PBEsol predicts that Ge3Si (P-4m2, no. 115) has an elastic Debye temperature of 396.0 K.
r2SCAN predicts that Y2Lu5GaN8 (P4/mmm) has an elastic Debye temperature of 522.4 K.
PET-MAD-S 1.6 (machine-learned potential) predicts that Ge7C (Amm2, no. 38) has an elastic Debye temperature of 340.6 K.
PET-OMAD-S (machine-learned potential) gives Pd3Be2 (Fmmm, no. 69) an elastic Debye temperature of 416.7 K.
PET-OMat-S (machine-learned potential) gives Ga4AsSb2P (Pm, no. 6) an elastic Debye temperature of 282.1 K.
PBE predicts that SnAl (P-6m2, no. 187) has an elastic Debye temperature of 217.0 K.
PBE predicts that In2GaAlP4 (P-42m) has an elastic Debye temperature of 360.6 K.
PBEsol predicts that V2KO5 (Pmmn, no. 59) has an elastic Debye temperature of 409.9 K.
PBEsol gives gamma-TiAl (P4/mmm) (on the lattice of TiGa) an elastic Debye temperature of 576.5 K.
PET-OMat-S (machine-learned potential) predicts that CuCo (R-3m, no. 166) has an elastic Debye temperature of 415.2 K.
PBE predicts that Cd2BeS2Se (P3m1, no. 156) has an elastic Debye temperature of 252.9 K.
PET-OMat-S (machine-learned potential) predicts that Sn2GeSi (Pmm2) has an elastic Debye temperature of 261.0 K.
PBEsol gives Co2MnGe (Fm-3m, no. 225) (in the MnCo2Si lattice) an elastic Debye temperature of 541.9 K.
GFN1-xTB (tight binding) gives AlB3N3P (Cm, no. 8) an elastic Debye temperature of 782.3 K.
LDA predicts that AgAu (P-6m2, no. 187) has an elastic Debye temperature of 202.8 K.
PET-MAD-S 1.6 (machine-learned potential) predicts that AlGa3As4 (P-4m2, no. 115) has an elastic Debye temperature of 334.8 K.